Calculated properties

PET-MAD-S 1.6 (machine-learned potential) gives trigonal Ta2Nb2CN (P-3m1) a bulk modulus B0 of 229 GPa.

HSE gives cubic IrGe (P213) a bulk modulus B0 of 239 GPa.

GGA-PBEsol predicts that hexagonal Hf4InB2P (P-6m2) has a bulk modulus B0 of 127 GPa.

SevenNet-l3i5 (machine-learned potential) gives trigonal CsK2Br3 (P-3m1) a bulk modulus B0 of 12 GPa.

r²SCAN gives monoclinic Cs2ThAu2Te4 (C2/m) a bulk modulus B0 of 19 GPa.

GGA-PBEsol gives hexagonal SrHOBr (P63mc) a bulk modulus B0 of 37 GPa.

PET-OMat-S (machine-learned potential) gives tetragonal SrMgTiPt2 (I-4m2) a bulk modulus B0 of 84 GPa.

GGA-PBEsol predicts that monoclinic Ca3Fe2CuO6 (C2/m) has a bulk modulus B0 of 116 GPa.

PET-MAD-S 1.6+D3(BJ) (machine-learned potential) gives rhombohedral HfZrRh2As2 (R3m) a bulk modulus B0 of 156 GPa.

PET-OMAD-S (machine-learned potential) gives tetragonal HfWGeSi3 (P4mm) a bulk modulus B0 of 164 GPa.

MACE-MPA-0 (machine-learned potential) gives trigonal NbVN (P31m) a bulk modulus B0 of 236 GPa.

PET-OMat-S (machine-learned potential) gives rhombohedral BaCaAsBr (R-3m) a bulk modulus B0 of 15 GPa.

HSE gives NaLiSn2Br6 (R3) a bulk modulus B0 of 8 GPa.

GGA-PBEsol predicts that tetragonal MgPt6Si (P4/mmm) has a bulk modulus B0 of 237 GPa.

GGA-PBEsol gives LaCo2Ga5 (Immm) a bulk modulus B0 of 101 GPa.

r²SCAN predicts that hcp Ca has a bulk modulus B0 of 18 GPa. Experimentally, Ca (Fm-3m) has a bulk modulus of 17.2 GPa.